Crystal  Space group  Functional  Result
Heusler ScPd2In  -  r2SCAN+D3(BJ)-ATM  average DOS within approximately ±0.2 eV of the Fermi level 0.466 states/eV per atom; average band velocity magnitude at E_F 6.812 10⁵ m/s
tetragonal ZnGdPtGe2  I-4m2  DFT-HSE06  average DOS within approximately ±0.2 eV of the Fermi level 0.167 states/eV per atom; degree of spin polarisation around E_F -7.37 %; maximum atom-resolved spin moment 7.134 Bohr magnetons